Simulation summary

Formula & System & Method & Remark & Result \\
\hline
the reaction CH3OH* → CH2OH* + H* on Ru(0001) precovered with 1.3 cod per nm² & 1.59 nm² cell, cod: 1,5-cyclooctadiene & optB88-vdW//rev-vdW-DF2 & the same calculation in rev-vdW-DF2 missed its lab check on clean surfaces' barriers & transition-state energy relative to the adsorbed reactant 0.94 eV; reverse Ea relative to isolated adsorbed products 0.99 eV \\
elementary step CCCHCHCO* + * → CCHCHCC* + O* on Rh(100) & - & r2SCAN+rVV10//rev-vdW-DF2 & the same calculation in rev-vdW-DF2 missed its lab check & transition-state energy relative to the adsorbed reactant 1.25 eV \\